Computed values

- ZnFe2(AsO4)2(OH)2 in P21/c, (010) surface, ending in OH (out of FeAsO3H) over O, FeAsO2 (out of FeAsO3H), O, Zn, O and FeAsO3H: r2SCAN+U m_loc of the uppermost Fe sites 3.70 μ_B